| Compound | Symmetry | Case | Theory | Remark | Ionisation energy (IE) of the most stable crystal face calculated with HSE06 [eV] | Depth of the HSE06 conduction band minimum below the vacuum level [eV] |
|---|---|---|---|---|---|---|
| GeSiSe3 | P21/c | (100) surface | HSE06, as a correction to r²SCAN+rVV10 | - | 5.82 | 3.68 |
| NaGe₂N₃ (110) | Cmc2₁, No. 36 | - | HSE06, as a correction to r²SCAN+rVV10 | - | 5.61 | 1.54 |
| PbGeS₂ (001) | P2₁/m, No. 11 | - | HSE06, as a correction to r²SCAN+rVV10 | about 1.3 eV more on a face of like energy | 4.25 | 2.74 |
| Ag₂HgGeTe₃S (221) | Cm, No. 8 | - | HSE06, as a correction to r²SCAN+rVV10 | from the mean of two faces 0.4 eV apart; a learned potential puts a cut that couldn't be used 0.06 J/m² lower | 5.54 | 4.75 |
| Cd5OS4 | I-4m2 | (100) surface | HSE06, as a correction to r²SCAN+rVV10 | - | 6.61 | 4.79 |
| MgCd₃S₄ (110) | P4̄3m, No. 215 | - | HSE06, as a correction to r²SCAN+rVV10 | - | 6.84 | 4.07 |
| CuAlTeS (010) | Cc, No. 9 | - | HSE06, as a correction to r²SCAN+rVV10 | - | 5.90 | 3.42 |
| NaGaGeS₄ (100) | P2₁/c, No. 14 | - | HSE06, as a correction to r²SCAN+rVV10 | - | 7.33 | 3.52 |
| AlSiCN (010) | Pmn2₁, No. 31 | - | HSE06, as a correction to r²SCAN+rVV10 | from the mean of two faces 0.8 eV apart | 6.07 | 1.98 |
| Sc₂TeSe₂ (013) | Fddd, No. 70 | - | HSE06, as a correction to r²SCAN+rVV10 | about 0.3 eV more on a face of like energy | 5.00 | 4.48 |
| chalcopyrite CuGaS₂ (110) | - | - | HSE06, as a correction to r²SCAN+rVV10 | - | 6.02 | 3.69 |
| Ba3ZnO4 | Pnma | (010) surface | HSE06, as a correction to r²SCAN+rVV10 | from the mean of two faces 0.9 eV apart; about 0.4 eV less on a face of like energy | 3.81 | -0.61 |
| TlAsO₂ (010) | Cc, No. 9 | - | HSE06, as a correction to r²SCAN+rVV10 | a learned potential puts a cut that couldn't be used 0.06 J/m² lower | 5.89 | 2.69 |
| Ir4Si5 | P-4c2 | (112) surface | HSE06, as a correction to r²SCAN+rVV10 | the crystal distorts in a learned potential | 4.54 | 3.85 |
| AgAlTeS (110) | Cc, No. 9 | - | HSE06, as a correction to r²SCAN+rVV10 | - | 5.99 | 3.56 |